Computed values

Crystal  Space group  System  Theory  Remark  Result
Ni vacancy on Ni/Si-terminated δ-Ni2Si(001)  -  ideal surface with the energetically preferred termination  r2SCAN  not checked against measurements; a lower form of the defect may exist; this ideal face wouldn't be stable in equilibrium  Vineyard pre-exponential factor of the jump rate along [010] 1.3 THz; size of the imaginary frequency along the reaction coordinate at the transition state, migration along [010] 0.8 THz
underdense amorphous InGaZnO<sub>4</sub> of density 5.24 g/cm³  -  Zn atom (neighbours O at 1.98, 1.99 and 2.01 Å; H at 1.73 Å; nearest metal Ga at 3.13 Å; 1.73 Å from the defect) at interstitial H (charge -1; as H on metal; nearest metals Zn at 1.7 Å, Zn at 1.8 Å, Zn at 3.5 Å, Ga at 3.6 Å and In at 3.7 Å)  LAK ΔSCF on r²SCAN geometries  not checked against measurements; a learned potential made the glass; usually not the lowest form at this charge; includes a lasting rearrangement of the glass; without the cell's charged background, about 0.2 eV higher per unit of positive charge  ΔBE(Zn 2p) relative to the Zn mean in the defect-free film -0.56 eV
gaseous InMe(OAc)⁺  -  singlet, cation of: (acetato)(methyl)indium  ωB97X-D3(BJ)  -  distance from central In to ligand C 2.088 Å; distance from central In to ligand O 2.109 Å; C–In–O angle 149 °; O–In–O angle 62 °
WSi2  I4/mmm  slip by [100] on (011), between atomic planes 0.98 Å apart  RPBE on r²SCAN geometries  not checked against measurements  γ<sub>us</sub> (normal relaxation only) 1922 mJ/m²
O-vacancy defect in a-In-Ga-Zn-O of metal composition In:Ga:Zn = 3:2:1 (atomic)  -  site average, O bonded to 2×In + 2×Ga  r2SCAN  a learned potential made the glass; not checked against measurements  ΔE<sub>site</sub> relative to the average oxygen site (charge +2) -0.05 eV
zircon-type HfSiO<sub>4</sub>  -  In<sub>Si</sub> center  HSE06  the host's gap may be too narrow; not checked against measurements  trap level E<sub>t</sub> − E<sub>v</sub> (-1/-3) 6.06 eV; trap depth E<sub>c</sub> − E<sub>t</sub> (-1/-3) 1.16 eV
amorphous SiOCN with 11% H (modelled as Si40O40N18C10H14)  -  reaction Si-N + H2 → Si-H + H-N of one molecule with one Si-N bond, at one 1.73 Å bond picked as typical, with the attacked Si bonded to 2 O, 1 N and 1 C, and the leaving N to 3 Si at angles of 116° and 118° to the bond  r²SCAN on r²SCAN+rVV10 geometries  not checked against measurements; the glass is a bond-switching model  ΔE(free molecule + empty glass → pre-reaction complex) -0.05 eV
amorphous In-Ga-Zn oxide (In:Ga:Zn = 1:3:2)  -  Ga atom (bonded to 4 O at 1.81 to 1.86 Å), defect-free, quenched sample 4  HSE06 on r²SCAN geometries  such values missed their lab check; a learned potential made the glass  C_Q(⁷¹Ga) 16.7 MHz
4H-SiC  P6<sub>3</sub>mc, #186  (P<sub>Si</sub> + H<sub>i</sub>) complex, hexagonal Si site, spin moment 0 μB in charge state +2 and 1 μB in charge state +1, metastable in charge state +2  DD-r²SCAN  one charge is never the lowest (negative U); the pair isn't bound at some charges; one vibration describes it poorly; such values missed their lab check  Huang-Rhys parameter for charge state +2, from the relaxed geometry of charge state +1 11; effective phonon energy ħΩ in charge state +2, along the +2/+1 configuration coordinate 121 meV; effective phonon energy ħΩ in charge state +1, along the +2/+1 configuration coordinate 114 meV
gas-phase dissociation RuMeCl2 → RuCl2 + CH3  -  -  r²SCAN-D4//ωB97X-D3(BJ)  not checked against measurements  bond cleavage energy at 0 K 1.95 eV
single gas-phase pair of neutral Si and Y atoms  -  different orbitals for different spins, lowest state found  scalar-relativistic r²SCAN  -  N↑ − N↓ at 1.8 Å separation 1; N↑ − N↓ at 2 Å separation 1; N↑ − N↓ at 2.2 Å separation 1
a 5-atom Cu cluster on Mo(110)  -  lowest form found, unreacted with the surface  PBEsol  the same calculation in r2SCAN+rVV10 missed its lab check  binding energy per atom relative to isolated adatoms (positive = bound) 0.29 eV; E<sub>detach</sub> (one atom to an isolated adatom) 0.40 eV; E<sub>form</sub> per atom (vs. bulk metal) 0.04 eV; cluster binding energy per atom with respect to atoms in vacuum (> 0 if bound) 4.03 eV; energy required to break up into separate 3- and 2-atom clusters on the surface 0.58 eV
an O vacancy near the interface of HfO2 on Si(001)  -  2.7 Å into the amorphous HfO2 from interface 1, the upper (001) face of Si against HfO2, at a site bonded to 3 Hf  TASK  one site in one model; a nearby site is lower; a lower state of another sort isn't counted; not converged with the cell's size; a lower structure may be missing; the same calculation in HSE06 missed its lab check  effective correlation energy U for defect charge q = +1 -0.31 eV
H_i in a-In-Zn-O (In:Zn = 2:1)  -  number of atoms: 168, sample index: 2  r2SCAN  a learned potential made the glass; not checked against measurements  all-O-site mean energy relative to the global minimum found, q = +1 0.86 eV; σ<sub>E</sub> over all O sites, q = +1 0.41 eV
asymmetric 52.2° grain boundary (3 -4 0)/(2 -11 10) (Σ75) in bcc Ta  -  -  RPBE  not checked against measurements; may depend on the cell's size  grain boundary energy per unit area 1.2 J m-2
bare ruthenium(0001)  -  full inhibitor layer of 1,2-ethanedithiol (bound by ethanedithiol → C2H5S2* + ½ H2), lateral cell area 1.57 nm², 3.2 molecules per square nanometre  r²SCAN+rVV10  this method missed its lab check on layers' densities and losses  layer-averaged reaction energy per molecule -3.44 eV; reaction energy of re-inserting the least stable molecule into the layer -3.24 eV